DFT results

We ran r2SCAN meta-GGA on orthorhombic titanium (Cmcm, #63) and found that its C11 is 230 GPa, its C12 is 67.6 GPa, its C13 is 83.1 GPa, its C22 is 135 GPa, its C23 is 64.6 GPa and its C33 is 146 GPa.
We ran r2SCAN meta-GGA on Y3Au4Al7 (C2/m) and found that its C11 is 201 GPa, its C12 is 60.7 GPa, its C13 is 54.7 GPa, its C22 is 205 GPa, its C23 is 79.9 GPa and its C33 is 174 GPa.
When LaMg5Pt2 (Immm) is calculated with r2SCAN meta-GGA, the C44 is 19.0 GPa, the C55 is 24.0 GPa and the C66 is 44.4 GPa.
We ran r2SCAN meta-GGA on monoclinic aluminum orthoniobate (C2/m, #12) and found that its C46 is -11.0 GPa.
We ran r2SCAN meta-GGA on monoclinic EuKP4O12 (P21/c, #14) and found that its C46 is -16.5 GPa.
We ran r2SCAN meta-GGA on monoclinic Al8GaAg4 (Pm, #6) and found that its C11 is 124 GPa, its C12 is 66.8 GPa, its C13 is 65.5 GPa, its C22 is 146 GPa, its C23 is 68.0 GPa and its C33 is 98.1 GPa.
We ran r2SCAN meta-GGA on monoclinic In2Ni2Ba (C2/m, #12) and found that its C11 is 50.8 GPa, its C12 is 33.6 GPa, its C13 is 32.1 GPa, its C22 is 81.6 GPa, its C23 is 56.8 GPa and its C33 is 110 GPa.
When monoclinic lanthanum orthoantimonate (P21/c, #14) is calculated with r2SCAN meta-GGA, the C44 is 57.8 GPa, the C55 is 35.7 GPa, the C66 is 54.4 GPa, the C15 is 27.2 GPa, the C25 is 29.0 GPa and the C35 is 44.4 GPa.
When CaNi5Zn7 (Imm2) is calculated with r2SCAN meta-GGA, the C11 is 214 GPa, the C12 is 78.5 GPa, the C13 is 71.4 GPa, the C22 is 237 GPa, the C23 is 54.3 GPa and the C33 is 235 GPa.
When tetragonal Ti6CON (P42nm, #102) is calculated with r2SCAN meta-GGA, the C11 is 282 GPa, the C12 is 212 GPa, the C13 is 102 GPa, the C33 is 426 GPa, the C44 is 143 GPa and the C66 is 140 GPa.
When SrAg7Al5 (Imm2) is calculated with r2SCAN meta-GGA, the C11 is 149 GPa, the C12 is 57.6 GPa, the C13 is 50.8 GPa, the C22 is 153 GPa, the C23 is 51.7 GPa and the C33 is 166 GPa.
We ran r2SCAN meta-GGA on La2IrAuGa (P21/m) and found that its C46 is 5.3 GPa.